DFT results

r2SCAN gives Li4BaZn (Cmmm) a density of 2.46 g/cm3, a formation energy with respect to competing phases of 40 meV atom⁻¹, a cohesive energy of 1.67 eV per atom and a DOS(EF) of 0.54 per eV per atom. r2SCAN+rVV10 predicts that SrCa3Se4 (P-3m1, #164) has a density of 3.99 g/cm3, a formation energy with respect to competing phases of 92 meV atom⁻¹ and a cohesive energy of 4.68 eV per atom.